Calculations on holes in CuCdGaS3 (space group Cm) with HSE06 + spin-orbit coupling yield a thermoelectric power at 900 K and a carrier density of 1e+18 cm⁻³ of 680 μV/K, a thermoelectric power at 900 K and a carrier density of 1e+19 cm⁻³ of 483 μV/K, a thermoelectric power at 900 K and a carrier density of 1e+20 cm⁻³ of 286 μV/K and a thermoelectric power at 900 K and a carrier density of 1e+21 cm⁻³ of 106 μV/K.

Calculations on conduction-band electrons in SmAuSn (space group P6_3mc) with hybrid DFT (HSE06) yield a thermoelectric power at 900 K and a carrier density of 1e+18 cm⁻³ of -15 μV/K, a thermoelectric power at 900 K and a carrier density of 1e+19 cm⁻³ of -16 μV/K, a thermoelectric power at 900 K and a carrier density of 1e+20 cm⁻³ of -23 μV/K and a thermoelectric power at 900 K and a carrier density of 1e+21 cm⁻³ of -55 μV/K.

Calculations on hole carriers in NaSn(C2O4)F·H2O (space group P-1) with r2SCAN + spin-orbit coupling yield a thermoelectric power at 900 K and a carrier density of 1e+18 cm⁻³ of 730 μV/K, a thermoelectric power at 900 K and a carrier density of 1e+19 cm⁻³ of 531 μV/K, a thermoelectric power at 900 K and a carrier density of 1e+20 cm⁻³ of 333 μV/K and a thermoelectric power at 900 K and a carrier density of 1e+21 cm⁻³ of 136 μV/K.

With r2SCAN + spin-orbit coupling, we obtain for conduction-band electrons in HgCd3Se4 (space group P-43m) (remark: The undoped crystal's own electrons and holes change the coefficient by 10 μV/K or more up to 10¹⁸ per cm³ at 900 K, and the second set's often at heavier doping and lower temperature too. Those values hang on the gap, and on giving electrons and holes the same relaxation time. r2SCAN usually makes a gap too narrow. HSE06 gives these bands a gap of 0.94 eV) a thermoelectric power at 900 K and a carrier density of 1e+18 cm⁻³ of -241 μV/K and a thermoelectric power at 900 K and a carrier density of 1e+19 cm⁻³ of -142 μV/K.

With HSE06 + spin-orbit coupling, we obtain for electrons in Sr2PO3N (space group Pnma) a thermoelectric power at 900 K and a carrier density of 1e+18 cm⁻³ of -544 μV/K, a thermoelectric power at 900 K and a carrier density of 1e+19 cm⁻³ of -348 μV/K and a thermoelectric power at 900 K and a carrier density of 1e+20 cm⁻³ of -166 μV/K.

With r2SCAN + spin-orbit coupling, we obtain for hole carriers in BaAs2 (space group Pc) (remark: The undoped crystal's own electrons and holes change the coefficient by 10 μV/K or more up to 10¹⁹ per cm³ at 600 K and up to 10²⁰ at 900 K, and the second set's often at heavier doping and lower temperature too. Those values, of which some even have their sign reversed, hang on the gap, and on giving electrons and holes the same relaxation time. r2SCAN usually makes a gap too narrow. HSE06 gives these bands a gap of 0.82 eV) a thermoelectric power at 900 K and a carrier density of 1e+18 cm⁻³ of -121 μV/K, a thermoelectric power at 900 K and a carrier density of 1e+19 cm⁻³ of 27 μV/K, a thermoelectric power at 900 K and a carrier density of 1e+20 cm⁻³ of 340 μV/K and a thermoelectric power at 900 K and a carrier density of 1e+21 cm⁻³ of 171 μV/K.

Calculations on conduction-band electrons in D022 NbAl3 with HSE06 + spin-orbit coupling yield a thermoelectric power at 900 K and a carrier density of 1e+18 cm⁻³ of 15 μV/K, a thermoelectric power at 900 K and a carrier density of 1e+19 cm⁻³ of 15 μV/K, a thermoelectric power at 900 K and a carrier density of 1e+20 cm⁻³ of 11 μV/K and a thermoelectric power at 900 K and a carrier density of 1e+21 cm⁻³ of -32 μV/K.

Calculations on conduction-band electrons in Zn2SeS (space group P-4m2) with r2SCAN + spin-orbit coupling yield a thermoelectric power at 900 K and a carrier density of 1e+18 cm⁻³ of -411 μV/K, a thermoelectric power at 900 K and a carrier density of 1e+19 cm⁻³ of -221 μV/K and a thermoelectric power at 900 K and a carrier density of 1e+20 cm⁻³ of -79 μV/K.

With r2SCAN + spin-orbit coupling, we obtain for hole carriers in CaAl2Se4 (space group Cccm) a thermoelectric power at 900 K and a carrier density of 1e+18 cm⁻³ of 734 μV/K, a thermoelectric power at 900 K and a carrier density of 1e+19 cm⁻³ of 535 μV/K, a thermoelectric power at 900 K and a carrier density of 1e+20 cm⁻³ of 338 μV/K and a thermoelectric power at 900 K and a carrier density of 1e+21 cm⁻³ of 152 μV/K.

Calculations on hole carriers in LiYS2 (space group R-3m) with HSE06 + spin-orbit coupling yield a thermoelectric power at 900 K and a carrier density of 1e+18 cm⁻³ of 703 μV/K, a thermoelectric power at 900 K and a carrier density of 1e+19 cm⁻³ of 505 μV/K, a thermoelectric power at 900 K and a carrier density of 1e+20 cm⁻³ of 310 μV/K and a thermoelectric power at 900 K and a carrier density of 1e+21 cm⁻³ of 147 μV/K.

With HSE06 + spin-orbit coupling, we obtain for electrons in La3SiN4F (space group Pnma) a thermoelectric power at 900 K and a carrier density of 1e+18 cm⁻³ of -661 μV/K, a thermoelectric power at 900 K and a carrier density of 1e+19 cm⁻³ of -463 μV/K, a thermoelectric power at 900 K and a carrier density of 1e+20 cm⁻³ of -269 μV/K and a thermoelectric power at 900 K and a carrier density of 1e+21 cm⁻³ of -100 μV/K.

With HSE06 + spin-orbit coupling, we obtain for holes in GaTaF6 (space group Fm-3m) a thermoelectric power at 900 K and a carrier density of 1e+18 cm⁻³ of 757 μV/K, a thermoelectric power at 900 K and a carrier density of 1e+19 cm⁻³ of 559 μV/K, a thermoelectric power at 900 K and a carrier density of 1e+20 cm⁻³ of 361 μV/K and a thermoelectric power at 900 K and a carrier density of 1e+21 cm⁻³ of 166 μV/K.

With r2SCAN + spin-orbit coupling, we obtain for hole carriers in RbScS2 (space group R-3m) a thermoelectric power at 900 K and a carrier density of 1e+18 cm⁻³ of 697 μV/K, a thermoelectric power at 900 K and a carrier density of 1e+19 cm⁻³ of 499 μV/K, a thermoelectric power at 900 K and a carrier density of 1e+20 cm⁻³ of 303 μV/K and a thermoelectric power at 900 K and a carrier density of 1e+21 cm⁻³ of 128 μV/K.

With HSE06 + spin-orbit coupling, we obtain for conduction-band electrons in SrYAgTe2S (space group Cmcm) a thermoelectric power at 900 K and a carrier density of 1e+18 cm⁻³ of -565 μV/K, a thermoelectric power at 900 K and a carrier density of 1e+19 cm⁻³ of -369 μV/K, a thermoelectric power at 900 K and a carrier density of 1e+20 cm⁻³ of -186 μV/K and a thermoelectric power at 900 K and a carrier density of 1e+21 cm⁻³ of -65 μV/K.

With r2SCAN + spin-orbit coupling, we obtain for electrons in rock-salt CaSe (space group Fm-3m) a thermoelectric power at 900 K and a carrier density of 1e+18 cm⁻³ of -639 μV/K, a thermoelectric power at 900 K and a carrier density of 1e+19 cm⁻³ of -441 μV/K, a thermoelectric power at 900 K and a carrier density of 1e+20 cm⁻³ of -248 μV/K and a thermoelectric power at 900 K and a carrier density of 1e+21 cm⁻³ of -90 μV/K.

Calculations on conduction-band electrons in Nb2P4O15 (space group P2_1) with HSE06 + spin-orbit coupling (remark: The electrons are so heavy that they may hop rather than move in bands, which the calculation assumes) yield a thermoelectric power at 900 K and a carrier density of 1e+18 cm⁻³ of -731 μV/K, a thermoelectric power at 900 K and a carrier density of 1e+19 cm⁻³ of -533 μV/K, a thermoelectric power at 900 K and a carrier density of 1e+20 cm⁻³ of -334 μV/K and a thermoelectric power at 900 K and a carrier density of 1e+21 cm⁻³ of -129 μV/K.

Calculations on electrons in W3MoS8 (space group P-6m2) with r2SCAN + spin-orbit coupling (remark: The undoped crystal's own electrons and holes change the coefficient by 10 μV/K or more up to 10¹⁸ per cm³ at 900 K, and the second set's often at heavier doping and lower temperature too. Those values hang on the gap, and on giving electrons and holes the same relaxation time. r2SCAN usually makes a gap too narrow) yield a thermoelectric power at 900 K and a carrier density of 1e+18 cm⁻³ of -547 μV/K, a thermoelectric power at 900 K and a carrier density of 1e+19 cm⁻³ of -504 μV/K, a thermoelectric power at 900 K and a carrier density of 1e+20 cm⁻³ of -314 μV/K and a thermoelectric power at 900 K and a carrier density of 1e+21 cm⁻³ of -147 μV/K.

Calculations on conduction-band electrons in NbSe2Cl2 (space group P-1) with HSE06 + spin-orbit coupling yield a thermoelectric power at 900 K and a carrier density of 1e+18 cm⁻³ of -751 μV/K, a thermoelectric power at 900 K and a carrier density of 1e+19 cm⁻³ of -552 μV/K, a thermoelectric power at 900 K and a carrier density of 1e+20 cm⁻³ of -354 μV/K and a thermoelectric power at 900 K and a carrier density of 1e+21 cm⁻³ of -152 μV/K.

With HSE06 + spin-orbit coupling, we obtain for hole carriers in SbF5 (space group C2/c) (remark: The holes are so heavy that they may hop rather than move in bands, which the calculation assumes) a thermoelectric power at 900 K and a carrier density of 1e+18 cm⁻³ of 879 μV/K, a thermoelectric power at 900 K and a carrier density of 1e+19 cm⁻³ of 681 μV/K, a thermoelectric power at 900 K and a carrier density of 1e+20 cm⁻³ of 482 μV/K and a thermoelectric power at 900 K and a carrier density of 1e+21 cm⁻³ of 282 μV/K.

Calculations on electrons in beta-NaVO3 (space group Pnma) with r2SCAN + spin-orbit coupling (remark: The electrons are so heavy that they may hop rather than move in bands, which the calculation assumes) yield a thermoelectric power at 900 K and a carrier density of 1e+18 cm⁻³ of -873 μV/K, a thermoelectric power at 900 K and a carrier density of 1e+19 cm⁻³ of -675 μV/K, a thermoelectric power at 900 K and a carrier density of 1e+20 cm⁻³ of -476 μV/K and a thermoelectric power at 900 K and a carrier density of 1e+21 cm⁻³ of -276 μV/K.

With HSE06 + spin-orbit coupling, we obtain for hole carriers in hexagonal Rb3Sb a thermoelectric power at 900 K and a carrier density of 1e+18 cm⁻³ of -278 μV/K, a thermoelectric power at 900 K and a carrier density of 1e+19 cm⁻³ of -192 μV/K, a thermoelectric power at 900 K and a carrier density of 1e+20 cm⁻³ of 365 μV/K and a thermoelectric power at 900 K and a carrier density of 1e+21 cm⁻³ of 211 μV/K.

Calculations on conduction-band electrons in ScGaO3 (space group R-3) with HSE06 + spin-orbit coupling yield a thermoelectric power at 900 K and a carrier density of 1e+18 cm⁻³ of -853 μV/K, a thermoelectric power at 900 K and a carrier density of 1e+19 cm⁻³ of -655 μV/K, a thermoelectric power at 900 K and a carrier density of 1e+20 cm⁻³ of -457 μV/K and a thermoelectric power at 900 K and a carrier density of 1e+21 cm⁻³ of -258 μV/K.

Calculations on conduction-band electrons in ScAs3S6 (space group P2_1/m) with r2SCAN + spin-orbit coupling (remark: The undoped crystal's own electrons and holes change the coefficient by 10 μV/K or more up to 10¹⁸ per cm³ at 900 K, and the second set's often at heavier doping and lower temperature too. Those values hang on the gap, and on giving electrons and holes the same relaxation time. r2SCAN usually makes a gap too narrow. HSE06 gives these bands a gap of 1.25 eV) yield a thermoelectric power at 900 K and a carrier density of 1e+18 cm⁻³ of -369 μV/K, a thermoelectric power at 900 K and a carrier density of 1e+19 cm⁻³ of -410 μV/K, a thermoelectric power at 900 K and a carrier density of 1e+20 cm⁻³ of -224 μV/K and a thermoelectric power at 900 K and a carrier density of 1e+21 cm⁻³ of -56 μV/K.

Calculations on hole carriers in baddeleyite-type TiO2 (space group P2_1/c) with HSE06 + spin-orbit coupling yield a thermoelectric power at 900 K and a carrier density of 1e+18 cm⁻³ of 800 μV/K, a thermoelectric power at 900 K and a carrier density of 1e+19 cm⁻³ of 601 μV/K, a thermoelectric power at 900 K and a carrier density of 1e+20 cm⁻³ of 404 μV/K and a thermoelectric power at 900 K and a carrier density of 1e+21 cm⁻³ of 211 μV/K.

With r2SCAN + spin-orbit coupling, we obtain for electrons in Sr2AlSbO6 (space group Fm-3m) a thermoelectric power at 900 K and a carrier density of 1e+18 cm⁻³ of -495 μV/K, a thermoelectric power at 900 K and a carrier density of 1e+19 cm⁻³ of -300 μV/K and a thermoelectric power at 900 K and a carrier density of 1e+20 cm⁻³ of -126 μV/K.

With HSE06 + spin-orbit coupling, we obtain for conduction-band electrons in Zn2TeS (space group Cm) a thermoelectric power at 900 K and a carrier density of 1e+18 cm⁻³ of -414 μV/K, a thermoelectric power at 900 K and a carrier density of 1e+19 cm⁻³ of -224 μV/K and a thermoelectric power at 900 K and a carrier density of 1e+20 cm⁻³ of -95 μV/K.

With r2SCAN + spin-orbit coupling, we obtain for hole carriers in C12H21N2NaS (space group P-1) (remark: The holes are so heavy that they may hop rather than move in bands, which the calculation assumes) a thermoelectric power at 900 K and a carrier density of 1e+18 cm⁻³ of 744 μV/K, a thermoelectric power at 900 K and a carrier density of 1e+19 cm⁻³ of 546 μV/K, a thermoelectric power at 900 K and a carrier density of 1e+20 cm⁻³ of 347 μV/K and a thermoelectric power at 900 K and a carrier density of 1e+21 cm⁻³ of 148 μV/K.

With r2SCAN + spin-orbit coupling, we obtain for holes in CdZnTe2 (space group P3m1) a thermoelectric power at 900 K and a carrier density of 1e+18 cm⁻³ of 588 μV/K, a thermoelectric power at 900 K and a carrier density of 1e+19 cm⁻³ of 399 μV/K, a thermoelectric power at 900 K and a carrier density of 1e+20 cm⁻³ of 222 μV/K and a thermoelectric power at 900 K and a carrier density of 1e+21 cm⁻³ of 83 μV/K.

Calculations on electrons in BaGa2SiS6 (space group P1) with r2SCAN + spin-orbit coupling yield a thermoelectric power at 900 K and a carrier density of 1e+18 cm⁻³ of -600 μV/K, a thermoelectric power at 900 K and a carrier density of 1e+19 cm⁻³ of -404 μV/K, a thermoelectric power at 900 K and a carrier density of 1e+20 cm⁻³ of -225 μV/K and a thermoelectric power at 900 K and a carrier density of 1e+21 cm⁻³ of -107 μV/K.

With HSE06 + spin-orbit coupling, we obtain for electrons in RbAu(SO4)2 (space group P-1) (remark: The electrons are so heavy that they may hop rather than move in bands, which the calculation assumes) a thermoelectric power at 900 K and a carrier density of 1e+18 cm⁻³ of -811 μV/K, a thermoelectric power at 900 K and a carrier density of 1e+19 cm⁻³ of -613 μV/K, a thermoelectric power at 900 K and a carrier density of 1e+20 cm⁻³ of -414 μV/K and a thermoelectric power at 900 K and a carrier density of 1e+21 cm⁻³ of -209 μV/K.

With HSE06 + spin-orbit coupling, we obtain for hole carriers in SrZr(AsO4)2 (space group C2/m) a thermoelectric power at 900 K and a carrier density of 1e+18 cm⁻³ of 824 μV/K, a thermoelectric power at 900 K and a carrier density of 1e+19 cm⁻³ of 625 μV/K, a thermoelectric power at 900 K and a carrier density of 1e+20 cm⁻³ of 426 μV/K and a thermoelectric power at 900 K and a carrier density of 1e+21 cm⁻³ of 226 μV/K.

With r2SCAN + spin-orbit coupling, we obtain for conduction-band electrons in Hg2Ge2AsP3 (space group C2) (remark: The undoped crystal's own electrons and holes change the coefficient by 10 μV/K or more up to 10¹⁸ per cm³ at 600 K and up to 10¹⁸ at 900 K, and the second set's often at heavier doping and lower temperature too. Those values hang on the gap, and on giving electrons and holes the same relaxation time. r2SCAN usually makes a gap too narrow. HSE06 gives these bands a gap of 0.49 eV) a thermoelectric power at 900 K and a carrier density of 1e+18 cm⁻³ of -80 μV/K and a thermoelectric power at 900 K and a carrier density of 1e+19 cm⁻³ of -102 μV/K.